First-principles data

## 2H-MoSe₂, Asᵢ defect
r²SCAN+rVV10 results
Bader charge of the As atom in charge state +3: 0.79 e
Bader charge of the As atom in charge state +2: 0.62 e
Bader charge of the As atom in charge state -1: -0.18 e

## 3R-MoS₂ (space group R3m, no. 160), Asᵢ defect
r²SCAN+rVV10 results
remark: this charge state isn't settled
Bader charge of the As atom in charge state +1: 0.70 e

## anatase TiO₂, Asᵢ defect
r2SCAN results
remark: this charge state isn't settled
Bader charge of the As atom in charge state +1: 0.94 e

## zinc-blende GaP, Asᵢ defect
r2SCAN results
Bader charge of the As atom in charge state +3: -0.61 e
Bader charge of the As atom in charge state 0: -0.40 e
Bader charge of the As atom in charge state -1: -0.58 e
Bader charge of the As atom in charge state -3: -0.58 e

## rutile SnO₂, As_O defect
r2SCAN results
Bader charge of the As atom in charge state +5: 1.75 e
Bader charge of the As atom in charge state +3: 0.91 e
Bader charge of the As atom in charge state +1: 0.06 e
Bader charge of the As atom in charge state 0: -0.41 e

## β-Si₃N₄, As_Si defect
r2SCAN results
Bader charge of the As atom in charge state +1: 2.45 e
Bader charge of the As atom in charge state -1: 1.48 e
Bader charge of the As atom in charge state -3: 0.39 e

## fluorite CaF₂, As_F defect
r2SCAN results
Bader charge of the As atom in charge state +4: 2.10 e
Bader charge of the As atom in charge state +3: 1.43 e
Bader charge of the As atom in charge state +2: 0.73 e
Bader charge of the As atom in charge state +1: 0.04 e
Bader charge of the As atom in charge state 0: -0.57 e
Bader charge of the As atom in charge state -1: -1.25 e

## yttrium aluminum garnet (Y₃Al₅O₁₂), As_Al defect, Wyckoff 16a site, 6-fold coordinated by O, mean neighbour distance 1.92 Å
r2SCAN results
Bader charge of the As atom in charge state +2: 2.95 e
Bader charge of the As atom in charge state 0: 1.78 e